ωB97M-V//ωB97X-D3(BJ) run on gas-phase dissociation AlH(SMe) → Al(SMe) + H (remark: not checked against measurements) finished: dissociation energy at 0 K = 1.65 eV
r²SCAN+rVV10 run on Si(110), H-capped at every top Si atom, with F in place of 4.8 H per nm², reaction H(surface) + 1/2 F2(g) → F(surface) + 1/2 H2(g), 1.25 nm² cell (remark: this method missed its lab check on metals) finished: mean ΔE_rxn from zero up to this coverage = -3.82 eV
r²SCAN+rVV10 on rescaled rev-vdW-DF2 geometries run on I in place of one Si atom 0.6 Å below the Ni-terminated δ-Ni2Si(100) surface, axes b < a < c, I relaxes off the site (remark: the same calculation in rev-vdW-DF2 missed its lab check on pure metals; the clean slab may be magnetic) finished: energy to replace one silicon atom with iodine, referred to gaseous HI less half a molecule of H2 and to solid silicon = -0.39 eV
PBE0-D3(BJ)//ωB97X-D3(BJ) run on gas-phase dissociative electron attachment e⁻ + Sn(CH2Ph)Cl3 → Sn(CH2Ph)Cl2 + Cl⁻ (remark: not checked against measurements) finished: reaction threshold energy from thermochemistry at 0 K = 0.05 eV
scalar-relativistic LDA run on neutral Mg atom interacting with a neutral Al atom in vacuum, lowest electronic state found, relative to the separate atoms (remark: not checked against measurements) finished: interatomic potential energy U(r) at r = 1.4 Å = 11.91 eV, interatomic potential energy U(r) at r = 1.5 Å = 8.932 eV, interatomic potential energy U(r) at r = 1.6 Å = 6.631 eV, interatomic potential energy U(r) at r = 1.8 Å = 3.496 eV, interatomic potential energy U(r) at r = 2 Å = 1.475 eV, interatomic potential energy U(r) at r = 2.2 Å = 0.245 eV
r2SCAN meta-GGA run on amorphous indium gallium zinc oxide with an atomic ratio of In:Ga:Zn = 2:1:1, O atom (bonded to 2 In and 1 Ga; 2.04 Å from the defect) at interstitial H (charge -1; as a hydroxyl; nearest metals Ga at 2.4 Å, In at 2.5 Å, In at 2.6 Å, Zn at 2.7 Å and In at 3.0 Å) (remark: such values missed their lab check; a learned potential made the glass; it may ionize in a larger cell; metals trap two of the electrons, and in HSE06 such forms are almost never as stable as charge +1) finished: ¹⁷O quadrupolar coupling constant C_Q = 4.94 MHz, quadrupole asymmetry parameter η = 0.41
r2SCAN meta-GGA run on alpha-molybdenum disilicide, substitutional P on the Si site (P_{Si}) (remark: not checked against measurements) finished: relaxation volume = -0.4 Å³, formation energy sensitivity to equibiaxial tensile strain in the (001) plane, ∂E_form/∂ε = -26 meV/%, strain coefficient of the formation energy for uniaxial stress along [100], tension positive = -10 meV/%
ωB97M-V//ωB97X-D3(BJ) run on gas-phase dissociative electron attachment e⁻ + SiF3(NEtMe) → SiF3 + NEtMe⁻ (remark: not checked against measurements) finished: reaction threshold energy from thermochemistry at 0 K = 3.99 eV
r²SCAN+rVV10//rev-vdW-DF2 run on CH3CHCH3 adsorbed on the Ni/Si-terminated NiSi(111) surface (remark: the same calculation in rev-vdW-DF2 missed its lab check) finished: formation energy relative to CH4(g) and H2(g) = 0.80 eV
r²SCAN-D4/SMD//B3LYP-D4 run on Si–O bond cleavage by H3PO4 in the low-k organosilicate cluster model Si(CH3)2F-OSiH3 in aqueous solution, 3 further explicit waters, etchant at 1 mol/L, associative path (remark: this method missed its lab check; the change with temperature is unreliable) finished: base-10 logarithm of the per-bond Eyring rate in s⁻¹ at 80 °C and an etchant concentration of 1 mol L⁻¹ = -0.5, base-10 logarithm of the per-bond Eyring rate in s⁻¹ at 160 °C and an etchant concentration of 1 mol L⁻¹ = -0.1
harmonic transition-state theory on optB88-vdW//rev-vdW-DF2 run on carbon-depositing step CCCCC* → CCCC* + C* on the (211) face of iridium (remark: the same calculation in rev-vdW-DF2 missed its lab check on barriers) finished: log10 of the rate constant of the forward reaction in s⁻¹ at 200 °C = -1.9, log10 of the rate constant of the forward reaction in s⁻¹ at 300 °C = 0.7, log10 of the rate constant of the forward reaction in s⁻¹ at 400 °C = 2.5, log₁₀(k_−1/s⁻¹), reverse step, per site with θ = 1 for each reacting adsorbate, T = 300 °C = 0.8
r²SCAN ΔSCF on HSE06 geometries run on amorphous SiO2 capped with amorphous Y2O3, O atom (bonded to 2 Si at 1.60 Å with an angle of 138°; 6.1 Å into the amorphous SiO2 from the interface) in a stack (remark: atoms' shifts narrowly missed their lab check; one small model of the interface; includes this model's interface dipole) finished: O 1s binding energy shift relative to the average inside the amorphous Y2O3 = 3.66 eV
HSE06 (partly with r²SCAN force constants) + T-matrix and Boltzmann transport run on zincblende boron phosphide, substitutional Y on the B site (Y_{B}), neutral, Y relaxed off the site (remark: the same calculation in r2SCAN missed its lab check; may not be converged in the phonon mesh; from a small supercell, whose images affect the defect strongly) finished: critical defect concentration for a 10% drop in κL at 300 K = 1.2e+18 per cm³, critical defect concentration for a 50% drop in κL at 300 K = 1.7e+19 per cm³
ωB97M-V//ωB97X-D3(BJ) run on gaseous WOCl, name: chlorooxotungsten (remark: not checked against measurements; a ground state's spin is unsure) finished: electron affinity E(optimized neutral) − E(optimized anion) = 1.97 eV, negative-ion vertical detachment energy = 2.11 eV
scalar-relativistic r²SCAN run on neutral H atom interacting with a neutral Sn atom in vacuum, lowest electronic state found, the interaction energy over the bare nuclei's repulsion (remark: not checked against measurements) finished: Coulomb screening function at an internuclear distance of 0.05 Å = 0.649, Coulomb screening function at an internuclear distance of 0.07 Å = 0.568, Coulomb screening function at an internuclear distance of 0.1 Å = 0.471, Coulomb screening function at an internuclear distance of 0.125 Å = 0.407, Coulomb screening function at an internuclear distance of 0.15 Å = 0.356, Coulomb screening function at an internuclear distance of 0.2 Å = 0.282
a collision-limit estimate on ωB97M(2)//PBE0-D3(BJ) run on gas-phase reaction Lu(OEt)3 → Lu(OEt)2 + OEt (remark: not checked against measurements) finished: log10 of an upper bound on the high-pressure rate constant in s⁻¹ at 200 °C = -29.7, log10 of an upper bound on the high-pressure rate constant in s⁻¹ at 300 °C = -21.3, log10 of an upper bound on the high-pressure rate constant in s⁻¹ at 400 °C = -15.4